First-principles data

Compound & Space group & Theory & Remark & Mixing enthalpy with respect to R-3m MgTe and R-3m MgS [meV per atom] \\
\hline
Mg₃Te₂S & Cm & B3PW91 & doubtful: it includes the strain energy of another functional's geometry & 32.68 \\